First-principles data

Al7 As6 Ga1 P2 [Pm, #6] by r2SCAN -> volume 22 Å³ per atom
Bi2 Ge1 Se4 [I-4m2, #119] by r2SCAN -> volume 28 Å³ per atom